First-principles data

compound  space group  case  method  on-site IFC of Al (softest axis) [eV/Å²]  on-site force constant of Al along the intermediate principal axis [eV/Å²]  Al self-force constant along the stiffest principal axis [eV/Å²]
wurtzite gallium nitride  P63mc, #186  aluminum interstitial, in the q = +3 charge state  DFT-HSE06  13.7  22.1  22.1
boron nitride  F-43m, #216  aluminum interstitial, in the q = +3 charge state  DFT-r2SCAN  36.5  36.5  42.7
4H-silicon carbide  P63mc, #186  aluminum interstitial, 4H structure, net charge +3  DFT-HSE06  31.3  31.3  31.8
β-Si3N4  P63/m  interstitial Al, charge +3  DFT-HSE06  5.0  7.0  7.0